reaction Ru(C6H6)(chd)* → Ru(cyclo[CCHCHCHCHCH])(chd)* + H* on Ru(0001) precovered with 1.3 C6H6 per nm², 1.59 nm² cell, chd: 1,3-cyclohexadiene by harmonic transition-state theory on optB88-vdW//rev-vdW-DF2 (remark: the same calculation in rev-vdW-DF2 missed its lab check on clean surfaces' barriers; the barrier may be too high, as the path starts above the reactants' lowest state; any barrier to entering the layer is left out) => log10 of the reactive sticking probability at 300 °C, assuming no blocking by the layer 0.0
the reaction MoOCl4* → MoCl4* + O* on Mo(321) precovered with 10.8 H per nm², 1.11 nm² cell by harmonic transition-state theory on optB88-vdW//rev-vdW-DF2 (remark: the same calculation in rev-vdW-DF2 missed its lab check on clean surfaces' barriers; the barrier may be too high, as the path starts above the reactants' lowest state; the layer rearranges into a higher form than its reference, and a lower one may exist; may be too fast, as any rise to the separated fragments isn't counted; further bonds break past the saddle) => log10 of the reactive sticking probability at 300 °C, assuming no blocking by the layer 0.0